Computed values

According to r²SCAN, a S dopant on an O site in ferroelectric orthorhombic HfO2 (4a site, nearest neighbours 3 Hf + 1 O, d_avg = 2.21 Å) has a distance from the S atom to its nearest neighbour, O (charge +4) of 1.59 Å, a displacement of the S atom from the lattice site (charge +4) of 1.22 Å, a distance from the S atom to its nearest neighbour, O (charge +2) of 1.70 Å, a displacement of the S atom from the lattice site (charge +2) of 0.25 Å, a distance from the S atom to its nearest neighbour, Hf (charge 0) of 2.34 Å and a displacement of the S atom from the lattice site (charge 0) of 0.40 Å. According to r²SCAN-D4//ωB97X-D3(BJ), the gas-phase ion-pair formation e⁻ + MgH(iPr) → MgH⁻ + iPr⁺ + e⁻ (remark: not checked against measurements) has a thermochemical threshold energy at 0 K of 8.53 eV.